Simulation summary

PtAg3HgCu3 in Pmmm
functional: r2SCAN+SOC
remark: doubtful: it includes the strain energy of another functional's geometry
ΔE<sub>mix</sub> vs. Pmmm PtHg<sub>4</sub>Cu<sub>3</sub> and Pmmm PtAg<sub>4</sub>Cu<sub>3</sub>: -14.43 meV/atom